Simulation summary

[r2SCAN with HSE06 band edges] ordered Mg0.25Zn0.75Se (P-43m), C_Zn defect, ordered alloy, chemical potentials referenced to the elemental phases (remark: not checked against measurements): defect formation energy with E_F halfway between the VBM and CBM = 6.74 eV, favoured charge state with the Fermi energy at the middle of the band gap = 1 e
[rev-vdW-DF2 with HSE06 band edges] ordered In0.125Al0.875N (Cm), Au_i defect, ordered alloy, chemical potentials referenced to the elemental phases (remark: a lower state may be missing; not checked against measurements): defect formation energy with E_F halfway between the VBM and CBM = 6.29 eV, favoured charge state with the Fermi energy at the middle of the band gap = 1 e
[r2SCAN with HSE06 band edges] rhombohedral barium titanate (R3m), Zr_Ba defect, each chemical potential set to the energy per atom of the pure element (remark: not checked against measurements): defect formation energy with E_F halfway between the VBM and CBM = -1.11 eV, favoured charge state with the Fermi energy at the middle of the band gap = 2 e
[r2SCAN with HSE06 band edges] ordered ZnSe0.25S0.75 (P-43m), Pd_Zn defect, ordered alloy, chemical potentials referenced to the elemental phases (remark: not checked against measurements): defect formation energy with E_F halfway between the VBM and CBM = 2.68 eV, favoured charge state with the Fermi energy at the middle of the band gap = 0.00 e
[rev-vdW-DF2 with HSE06 band edges] rock-salt lead selenide, Sn_Se defect, each chemical potential set to the energy per atom of the pure element (remark: a lower state may be missing; not checked against measurements): defect formation energy with E_F halfway between the VBM and CBM = 2.63 eV, favoured charge state with the Fermi energy at the middle of the band gap = -2 e
[hybrid DFT (HSE06)] Al8SbAs7 (F-43m), C on Al's site, an ordered alloy, on the 16e site with 3 As + 1 Sb neighbours at a mean 2.49 Å, with the pure elements as reservoirs (remark: not checked against measurements): defect formation energy with E_F halfway between the VBM and CBM = 4.86 eV, favoured charge state with the Fermi energy at the middle of the band gap = 1 e, formation energy (charge +1, Fermi level at VBM) = 4.03 eV, formation energy (charge 0, Fermi level at VBM) = 5.27 eV, formation energy (charge -1, Fermi level at VBM) = 6.89 eV
[rev-vdW-DF2 with HSE06 band edges] stibnite antimony trisulfide, Sn_S defect, Wyckoff 4c, CN = 3 (Sb), d_avg = 2.75 Å, μ_i = μ_i(elemental phase) (remark: not checked against measurements): defect formation energy with E_F halfway between the VBM and CBM = 1.46 eV, favoured charge state with the Fermi energy at the middle of the band gap = 0.00 e
[hybrid DFT (HSE06)] Al2SbAs (P-4m2), interstitial Au, an ordered alloy, with the pure elements as reservoirs (remark: a lower state may be missing; not checked against measurements): defect formation energy with E_F halfway between the VBM and CBM = 1.53 eV, favoured charge state with the Fermi energy at the middle of the band gap = 1 e, formation energy (charge +1, Fermi level at VBM) = 0.86 eV, formation energy (charge -1, Fermi level at VBM) = 3.04 eV
[rev-vdW-DF2 with HSE06 band edges] CuAu-ordered Ga0.5Al0.5As (P-4m2), Fe_i defect, ordered alloy, chemical potentials referenced to the elemental phases (remark: a lower state may be missing; not checked against measurements): defect formation energy with E_F halfway between the VBM and CBM = 2.45 eV, favoured charge state with the Fermi energy at the middle of the band gap = 0.00 e
[hybrid DFT (HSE06)] Si2CN4 (silicon carbodiimide nitride) (Aea2), Ar_i defect, each chemical potential set to the energy per atom of the pure element (remark: a lower state may be missing; not checked against measurements): defect formation energy with E_F halfway between the VBM and CBM = 1.34 eV, favoured charge state with the Fermi energy at the middle of the band gap = 0.00 e, formation energy (charge 0, Fermi level at VBM) = 1.34 eV, formation energy (charge -2, Fermi level at VBM) = 10.72 eV, formation energy (charge -4, Fermi level at VBM) = 21.71 eV
[rev-vdW-DF2 with HSE06 band edges] GaP (gallium phosphide), Pd_i defect, each chemical potential set to the energy per atom of the pure element (remark: a lower state may be missing; not checked against measurements): defect formation energy with E_F halfway between the VBM and CBM = 1.39 eV, favoured charge state with the Fermi energy at the middle of the band gap = 0.00 e
[rev-vdW-DF2 with HSE06 band edges] ordered Hf0.5Zr0.5O2 (P-1), Sr_Hf defect, ordered alloy, chemical potentials referenced to the elemental phases (remark: not checked against measurements): defect formation energy with E_F halfway between the VBM and CBM = 4.38 eV, favoured charge state with the Fermi energy at the middle of the band gap = -2 e